Compound  Space group  Method  Bulk modulus K [GPa]
IrBi2AgO6  R3  r2SCAN  88
Al5Rh2La  Immm  r2SCAN  98
RhSc3C4  C2/m  r2SCAN  190
Zn6Zr2Ca  P6/mmm  r2SCAN  89
double perovskite DySr2SbO6  -  r2SCAN  147
Ga4Ir3RhSr2  P-4m2  r2SCAN  120
IrSrGeSi2  I4mm  r2SCAN  107
PdNi2CoSc4  R-3m  r2SCAN  111